First-principles data

Within r2SCAN meta-GGA, an ordered substitutional alloy with Be occupying 1/16 of the Si sites in Si in Fd-3m, no. 227 (Si15Be (F-43m), uncharged cell, pure shear stress on (111) along [11-2], other stresses zero) is found to have an elastic strain energy per atom at a shear strain of 21% of 98.1 meV per atom, an elastic strain energy per atom at a shear strain of 24.5% of 131.3 meV per atom, an elastic strain energy per atom at a shear strain of 28% of 166.9 meV per atom, an elastic strain energy per atom at a shear strain of 31.5% of 204.3 meV per atom, an elastic strain energy per atom at a shear strain of 35% of 243.1 meV per atom and an elastic strain energy per atom at a shear strain of 38.5% of 282.4 meV per atom.

Within r2SCAN meta-GGA, trigonal SiO2 in P3_121, no. 152 (alpha-quartz form, [0001] tensile test, cell otherwise relaxed) is found to have a strain energy at 27.5% tensile strain of 341.4 meV per atom, a strain energy at 30% tensile strain of 415.6 meV per atom, a strain energy at 32.5% tensile strain of 497.8 meV per atom, a strain energy at 35% tensile strain of 587.9 meV per atom, a strain energy at 37.5% tensile strain of 685.7 meV per atom and a strain energy at 40% tensile strain of 790.9 meV per atom.

cubic Ge in Fd-3m, no. 227 (uniaxial strain ε_zz, z ⊥ (100), ε_xx = ε_yy = ε_xy = 0) was studied in r2SCAN meta-GGA, where its strain energy at 1.2% tensile strain equals 1.3 meV per atom, its strain energy at 3% tensile strain equals 7.9 meV per atom, its strain energy at 6% tensile strain equals 30.6 meV per atom, its strain energy at 9% tensile strain equals 66.3 meV per atom, its strain energy at 12% tensile strain equals 113.1 meV per atom and its strain energy at 15% tensile strain equals 169.5 meV per atom.

cubic C in Fd-3m, no. 227 ((100) biaxial tension, equal in-plane strains, zero out-of-plane normal stress) was studied in r2SCAN meta-GGA, where its strain energy at 24% biaxial strain equals 1510.7 meV per atom, its strain energy at 26% biaxial strain equals 1702.0 meV per atom, its strain energy at 28% biaxial strain equals 1894.6 meV per atom, its strain energy at 30% biaxial strain equals 2087.1 meV per atom and its strain energy at 32% biaxial strain equals 2278.4 meV per atom.